DFT results

amorphous SiO₂ with 4.1×10¹⁴ OH/cm², reaction [C4H9O3P]H* + RuO4 → [C4H9O3P]ORuO2(OH)* at a full inhibitor layer of butylphosphonic acid (bound by BuPO3H2 + OH* → PC4H10O3* + H2O; 3.4 per nm²), less one molecule per cell,, 1.45 nm² supercell, gas pressure 10 Pa; transition-state theory on HSE06-D3(BJ)//r²SCAN+rVV10 (remark: not checked against measurements; its electronic state is in doubt; one patch of a glass that a learned potential made; the slab has a lower form; with estimated vibrations); log10(r_net / s⁻¹) per site at 150 °C, competing reactions neglected -4.5; log10(r_net / s⁻¹) per site at 250 °C, competing reactions neglected -3.5; log10(r_net / s⁻¹) per site at 350 °C, competing reactions neglected -2.8
amorphous Si3N4 with 4.3 NH2 and 4.3 NH per nm², reaction N-H* + Ru(C6H6)(chd) → N-Ru(C6H6)(chd·H)* (Ru(C6H6)(chd) = (benzene)(1,3-cyclohexadiene)ruthenium), 1.16 nm² cell, gas at 10 Pa; transition-state theory on r²SCAN+rVV10 (remark: this method missed its lab check on sticking probabilities; a lower path may exist; its edge-sharing tetrahedra may be unusually reactive; one patch of a glass that a learned potential made; other bonds change too; the product can fall back, so it assumes a further step that takes 1 s; the slab has a lower form); log10(r_net / s⁻¹) per site at 150 °C, competing reactions neglected -16.2; log10(r_net / s⁻¹) per site at 250 °C, competing reactions neglected -16.0; log10(r_net / s⁻¹) per site at 350 °C, competing reactions neglected -15.9; log10(r_net / s⁻¹) per site at 450 °C, competing reactions neglected -15.8